Calculated properties

Calculations on X1-gadolinium oxyorthosilicate with DFT-PBEsol yield a calculated widest gap near the Fermi level of 3.177 eV and a calculated gap between filled and empty levels of 3.177 eV. Experiment gives it a band gap of 5.95 eV (monoclinic, single crystal).
With DFT-HSE06, we obtain for SrCaMgPAs (space group Cmc21) a lattice constant a of 4.310 Å, a lattice constant b of 16.63 Å and a lattice constant c of 7.259 Å.
Calculations on the (110) surface of Cu7Rh3 (space group C2/m) (slab thickness = 14.1 Å) with DFT-HSE06 yield a density of states within about 0.2 eV of the Fermi level of 0.461 states/eV per atom.
Calculations on GaHgSbTe (space group R3m) with PET-OMAD-S (machine-learned potential) yield an elastic constant C44 of 17.07 GPa, a Poisson's ratio (Hill average) of 0.313, a longitudinal speed of sound in a polycrystal of 3.138 km/s, a transverse speed of sound in a polycrystal of 1.636 km/s and an elastic Debye temperature of 172.9 K.
Calculations on CaCu2F8Sr (space group I-4) with DD-r2SCANH (remark: doubtful) yield a calculated widest gap near the Fermi level of 9.060 eV.
Calculations on the (010) surface of BiGaIn2S6 (space group P21/m) (slab thickness = 5.7 Å) with DFT-HSE06 yield a surface energy of 0.4 J/m².
With DFT (LDA), we obtain for a (10-10) film of MgSc3In2 (about 9 Å thick ({211} on the underlying cubic axes)) a work function of 3.3 eV.
With DFT-r2SCAN, we obtain for the (010) surface of Co3NiPd (space group Cmcm) (slab thickness = 11.2 Å) a density of states within about 0.2 eV of the Fermi level of 0.746 states/eV per atom, a spin polarisation near the Fermi level of -62.06 % and a largest spin moment on one atom of 2.025 μB.
With DFT-PBEsol, we obtain for a (110)-oriented slab of Fe4NiPt (≈8-Å-thick layer with the outermost Fe substituted by Cu, indices in the ordered crystal's lattice basis) a work function of 5.0 eV.
Calculations on a hafnium atom occupying a palladium lattice site in pyrite-type palladium diselenide (1 out of 8) with DFT-r2SCAN yield a density of states within about 0.4 eV of the Fermi level of 0.599 states/eV per atom.
With DFT-HSE06, we obtain for the (110) surface of Mo2RhTi2 (space group I4/mmm) (slab thickness = 6.6 Å) a work function of 4.5 eV.
With DFT-PBEsol, we obtain for a neutral In-on-Au antisite (12-fold site) in Au8CuIn2 (space group Immm) (33-atom cell) a density of states within about 0.4 eV of the Fermi level of 0.320 states/eV per atom.
Calculations on Cl6PdTl2 (space group Fm-3m) with DFT-PBEsol yield a hole mass (harmonic mean over directions) of 1.840 m_e, a shear modulus (Hill average) of 9.46 GPa, a Young's modulus (Hill average) of 24.75 GPa, an elastic constant C11 of 30.55 GPa, an elastic constant C12 of 16.89 GPa and an elastic constant C44 of 11.77 GPa.
Calculations on the (001) surface of rock-salt gadolinium bismuthide (slab thickness = 12.6 Å) with DFT-PBEsol yield a density of states within about 0.2 eV of the Fermi level of 0.429 states/eV per atom, a spin polarisation near the Fermi level of -55.97 % and a largest spin moment on one atom of 6.785 μB.
With DFT-PBEsol, we obtain for the (100) surface of CoRhRu (space group I4mm) (slab thickness = 9.2 Å) a mean distance to the nearest neighbour of 2.473 Å, a distance between the film's outermost nuclei of 7.695 Å and a shortest distance between two atoms of 2.406 Å.
Calculations on the (11-20) surface of BeZn2SeTe2 (space group P3m1) (4.1 Å film) with BEEF-vdW yield a calculated smallest direct gap of 2.616 eV.
Calculations on a neutral hydrogen interstitial in Al4Au3SbSr2 (space group P-4m2) (30-atom cell, μi = μi(pure element)) with DFT-r2SCAN (remark: doubtful: it includes the strain energy of another functional's geometry) yield a formation energy of 0.2 eV.
With PET-OMAD-S (machine-learned potential), we obtain for Cd3SSe2 (space group P63mc) a formation energy of -0.6 eV per atom.
Calculations on the (001) surface of Au4La (space group I4/mmm) (slab thickness = 4.8 Å) with HISS (remark: doubtful) yield a density of states within about 0.2 eV of the Fermi level of 0.373 states/eV per atom.
Calculations on neutral manganese on the calcium site in AsCaMn2N (space group Cmcm) (30 atoms/cell) with DFT-r2SCAN yield a net spin moment of the cell of 5 μB and a largest spin moment on one atom of 4.101 μB.
With rVV10, we obtain for Ba7Tl12Zn2S14 (space group P1) (close pair) an interaction energy of the pair (negative for attraction) of -0.747 eV.
Calculations on a (10-10)-oriented slab of Ca2MgRh3 (≈10-Å-thick layer with the outermost Ca substituted by Sr, indices in the ordered crystal's lattice basis) with HISS yield a work function of 2.6 eV.
Calculations on a sheet of WSTe (space group Imm2) (1 layer) with rVV10 yield a cleavage energy of 0.5 J/m².
With BEEF-vdW, we obtain for a zinc atom occupying a cobalt lattice site in L21 AlCo2Fe (1 out of 16) (remark: doubtful) a net spin moment of the cell of 38.91 μB.
Calculations on the (100) surface of YSc2N3 (space group P21/m) (11.3 Å film) with DFT-PBEsol yield a surface energy of 3.0 J/m².
With vdW-DF2, we obtain for Cd substituting for Ni in InNiO3 (space group R3c) (1 in 8) a largest spin moment on one atom of 1.244 μB.
Calculations on a neutral vacancy on the antimony sublattice (site 3 of 6) in Al2AsGa2Sb3 (space group Cm) (48-atom cell, μi = μi(pure element)) with DFT-PBEsol (remark: doubtful: it relaxed to a cell whose proportions differ from the given one's by over 8%) yield a formation energy of 2.6 eV.
With PET-MAD-S 1.6 (machine-learned potential), we obtain for an arsenic atom occupying a tellurium lattice site (next to 3 Hf) in a sheet of Hf3Te8Ti (1 out of 24) a substitution energy of 1.0 eV.
Calculations on a (110)-oriented slab of hafnium oxide (t ≈ 11 Å, outermost O atoms replaced with S) with HSE12+SOC (remark: doubtful) yield an ionization energy of 4.1 eV.
Calculations on Sc4HfZr3Ir4Co4 (space group P-43m) with DFT-PBEsol yield a density of 10.57 g/cm³, a mean distance to the nearest neighbour of 2.747 Å, a lattice constant a of 6.358 Å, a mean distance from Hf to its 8 nearest neighbours of 2.741 Å and a mean distance from Zr to its 8 nearest neighbours of 2.757 Å.
Calculations on the (100) surface of CuSn4 (space group P4/nbm) (slab thickness = 6.3 Å) with DFT-PBEsol yield a calculated band gap of 0.0 eV.
Calculations on the (110) surface of Ba2Se8Ti3 (space group C2/m) (slab thickness = 6.6 Å) with sX-LDA yield a calculated smallest direct gap of 1.234 eV.